r2SCAN run on Ga2Rh3Sc in Cmmm finished: colour parameter L* = 73, a* value = 1, CIELAB b* = 0.00, chroma C* = 1
HSE06 run on Ba2GaO3F in P4/nmm finished: calculated direct band gap = 4.27 eV, calculated Eg^SOC = 3.82 eV
r2SCAN run on CaScCu2Ga2 in P-3m1 finished: wavelength of the reflectance dip = 480 nm, dip reflectance = 43 %
HSE06 run on CuMgO12P4 in C2/c finished: calculated band gap = 4.20 eV
r²SCAN+U run on AlCr2O7Sr2Y in Ima2 finished: E_hull = 50 meV atom⁻¹, density ρ = 4.95 g cm⁻³
r2SCAN run on Ba2SiZn in P2_1/m finished: colour parameter L* = 69, a* value = 0.00, CIELAB b* = -4, chroma C* = 4
r²SCAN+rVV10 run on GeTaTe6 in C2/m finished: first-neighbor distance r(Ge–Te) = 2.69 angstrom, first-neighbor distance r(Ge–Ta) = 2.71 angstrom, first-neighbor distance r(Ta–Te) = 2.86 angstrom, dNN(Te–Te) = 2.93 angstrom
r²SCAN+rVV10 run on Cs5S6Ti2 in C2/c finished: electric field gradient (EFG) Vzz at titanium nuclei = -2.58 ×10²¹ V/m², asymmetry parameter of the electric field gradient at Ti = 0.24, modulus of the titanium nuclear quadrupole coupling e²Qq/h = 15.4 MHz, frequency of the uppermost Ti NQR line = 3.28 MHz
r2SCAN run on Nb6Pt5Rh in Immm finished: mean Bader basin volume V_Bader of Nb = 13.3 Å3, mean Bader basin volume V_Bader of Rh = 16.9 Å3, mean Bader basin volume V_Bader of Pt = 19.2 Å3
r²SCAN+rVV10 run on S4Se2Ti3 in P3m1 finished: average Ti Bader charge = 1.80 e, average Se Bader charge = -0.80 e, average S Bader charge = -0.95 e
r2SCAN run on MgRh2 in Cm finished: bare conduction-electron plasma energy Ep = 4.51 eV, lowest principal unscreened plasma frequency = 2.95 eV, lowest-energy plasmon = 22.70 eV, plasmonic quality factor −ε1/ε2 at 633 nm = 0.50, solar absorptivity of the opaque material = 29 %, visible transmittance T_vis at a film thickness of 10 nm = 18 %
r2SCAN run on AlIn4Mg2Sr in R-3m finished: real dielectric function ε1(633 nm) = -21, Im(ε) at 633 nm = 27
r2SCAN run on Sc4GeS2 in Cmcm finished: absorptive part of the interband relative permittivity at 0.5 eV = 53, absorptive part of the interband relative permittivity at 0.75 eV = 36, absorptive part of the interband relative permittivity at 1 eV = 22, absorptive part of the interband relative permittivity at 1.25 eV = 15, absorptive part of the interband relative permittivity at 1.5 eV = 13, absorptive part of the interband relative permittivity at 2 eV = 11
HSE06 run on pyrochlore lanthanum zirconium oxide finished: calculated direct band gap = 5.60 eV, calculated Eg^SOC = 5.57 eV
r2SCAN run on CsTmP4O12·6H2O in C2/c finished: electron DOS effective mass = 0.53 m0, CB effective density of states at room temperature = 9.7e+18 per cm³, energy separation between the two lowest conduction bands = 0.54 eV, effective mass (holes) = 10 m0, hole DOS effective mass = 12 m0, Nv at room temperature = 1.1e+21 per cm³
r²SCAN+rVV10 run on tristrontium diphosphide (Sr3P2) in I-42d finished: average Sr Bader charge = 1.37 e, average P Bader charge = -2.06 e